Computed values

Crystal & Symmetry & Case & Method & Remark & Result \\
\hline
Co5Ni3 & I-4m2 & - & DFT-PBEsol & - & DOS near EF (about ±0.4 eV) 1.084 states/eV per atom; degree of spin polarisation around EF -65.28 %; largest atomic spin magnetic moment 1.719 μ_B \\
WCrMn4 & F-43m & Cu_Cr center, 1 in 4 & DFT-HSE06 & doubtful: the cells may be in different spin or electronic states, so their differences needn't come from the stated change & DOS near EF (about ±0.4 eV) 0.325 states/eV per atom \\
ScNbSi & P4/nmm & neutral V_Sc center, 24-atom cell & DFT-r2SCAN & - & DOS near EF (about ±0.4 eV) 0.646 states/eV per atom \\
TaCo4Ag & F-43m & - & DFT-r2SCAN & - & DOS near EF (about ±0.4 eV) 0.960 states/eV per atom; degree of spin polarisation around EF -53.89 %; largest atomic spin magnetic moment 1.582 μ_B \\
Ti3IrRhIn3 & P-6 & - & DFT-PBEsol & - & DOS near EF (about ±0.4 eV) 0.615 states/eV per atom \\
Sr3Pt & P312 & La_Sr center, 1 in 18 & OFR2 & - & DOS near EF (about ±0.4 eV) 0.704 states/eV per atom \\
Zr2CuAl5 & Pbam & Hf_Zr center, 1 in 8 & DFT-PBEsol & - & DOS near EF (about ±0.4 eV) 0.271 states/eV per atom \\
GeNb2SiSb2 & P-4m2 & - & r²SCAN+SOC & - & DOS near EF (about ±0.4 eV) 0.215 states/eV per atom \\
Ca2Cu4GeAs3 & P-4m2 & neutral As-on-Cu antisite (site 1 of 3), 30-atom cell & DFT-PBEsol & - & DOS near EF (about ±0.4 eV) 0.232 states/eV per atom \\
A15 V3Al & - & Fe_Al center, 1 in 8 & r²SCAN+rVV10 & - & DOS near EF (about ±0.4 eV) 1.139 states/eV per atom; degree of spin polarisation around EF -11.92 %; net spin magnetic moment per cell 9.723 μ_B; largest atomic spin magnetic moment 1.940 μ_B \\
SnNb2MoS8 & P3m1 & Bi substituting for Nb (site 2 of 2), 1 in 6 & r²SCAN+D3(BJ) & - & DOS near EF (about ±0.4 eV) 0.236 states/eV per atom; degree of spin polarisation around EF -22.16 %; largest atomic spin magnetic moment 0.460 μ_B \\
Sc4RuInGa2 & R-3m & Hf_Sc center (14-fold site), 1 in 16 & DFT-HSE06 & - & DOS near EF (about ±0.4 eV) 0.318 states/eV per atom \\